When the band of the skeletal bend at C bonded to three C and Hf (3 modes per cell) at the reacting site after the step O-H* + Hf(MeCp)2Me(OMe) → O-Hf(MeCp)2(OMe)* + CH4 on α-cristobalite SiO2(101) with 4.9 single silanols per nm² (1.6 nm² cell) is calculated with r2SCAN+rVV10 (remark: the product may have lower forms), the share of the named motion in the band is 49 %.
We ran r2SCAN+rVV10 on the band of the bend of OH bonded to Ga and In (mixed with the scissor of SiH2 bonded to two O; the 2nd highest in wavenumber of 5 such; one mode per cell) at the reacting site after the step O-SiH2(NEt2)* + H2O → O-SiH2(OH)* + HNEt2 (earlier: SiH2(NEt2)2 binds at O-H and loses NEt2 as HNEt2) on a-InGaZnO₄ with 6.9 surface OH sites per nm² (A_cell = 1.2 nm²) (remark: one small patch, and a learned potential made the glass; the product may have lower forms) and found that its share of the named motion in the band is 63 %.